When polar orthorhombic (Pca21) HfO2 with Ba on 3.12% of the cation sites and compensating vacancies on 1.56% of the O sites ((001) film at -3% biaxial strain, one quasi-random Hf31BaO63 cell, lowest unconstrained path found for polarization reversal in 32 formula units) is calculated with PBEsol (remark: not checked against measurements; the path passes a structure below both polar states), the ferroelectric switching barrier is 28.2 meV per formula unit. We ran r2SCAN on B at the (11-24)[1-100] symmetric tilt grain boundary of hcp Ru (0.65 nm² per solute atom) (remark: only its sign was checked against measurements; the host has moments that may be an artifact) and found that its ΔW_sep per solute atom (Rice-Wang), solute at the most stable site of either fracture surface, negative for embrittlement is 0.36 eV and its change in work of separation per unit area (solute at its most stable site on either fracture surface) is 0.09 J/m2. When a shorted capacitor of tetragonal (P4mm) BaTiO3 (001) between Rh-ended RhAl(001) electrodes (16 cation planes thick, ending in TiO2 below and BaO above, CsCl-type RhAl strained to fit the film, abrupt single-domain model, polarized toward the top interface) is calculated with r2SCAN+rVV10 (remark: not checked against measurements), the bulk ⟨Δz⟩ (mean out-of-plane polar cation–anion offset) is 0.14 Å. When gaseous Ru(OAc)3⁺ (triplet, cation of: tris(acetato)ruthenium) is calculated with ωB97M-V//ωB97X-D3(BJ) (remark: the singlet is spin-contaminated, so the true gap is probably about twice this), the ΔE_elec(singlet − triplet) is 0.35 eV. We ran HISS on Ir on Hf's site in monoclinic HfO2 (P21/c) (net spin 0 μB at charge -1 and 1 μB at charge -2) (remark: a lower electronic state was found; one charge is never the lowest (negative U); one vibration describes it poorly; from an extrapolated curve; such barriers missed their lab check, and real ones can be far lower) and found that its classical electron capture barrier at charge -1 from the configuration coordinate diagram is 0.27 eV and its ΔE_b for e⁻ capture (Marcus), initial charge state -1 is 0.20 eV. We ran scalar-relativistic MP2 on an isolated neutral Cl–Lu atom pair (lowest-energy state found, classical scattering from the repulsive branch, as a function of c.m. collision energy) (remark: not checked against measurements; less sure, as one determinant describes the pair poorly) and found that its momentum-transfer cross section at 100 eV is 4.09 Å², its momentum-transfer cross section at 300 eV is 2.51 Å² and its momentum-transfer cross section at 1000 eV is 1.32 Å². We ran r2SCAN on a Zn atom (bonded to 4 O and 1 H; to 5 O without the defect; 1.85 Å from the defect) at an O vacancy holding one H (charge -1; as H on metal; the missing O was bonded to 3 Ga and 1 Zn; nearest metals Ga at 2.0 Å, Ga at 2.2 Å, Ga at 2.4 Å, Zn at 2.4 Å and Ga at 3.0 Å) in amorphous 1:3:2 indium-gallium-zinc oxide (remark: such values missed their lab check; a learned potential made the glass; it may ionize in a larger cell; metals trap two of the electrons, and in HSE06 such forms are almost never as stable as charge +1; includes a lasting rearrangement of the glass) and found that its C_Q(⁶⁷Zn) is 23.2 MHz and its η_Q is 0.47. When the gas-phase ion-pair formation e⁻ + SiEt(OMe)3 → Si(OMe)3⁺ + C2H5⁻ + e⁻ is calculated with ωB97M-V//ωB97X-D3(BJ) (remark: not checked against measurements), the thermochemical threshold E_th(0 K) is 10.24 eV.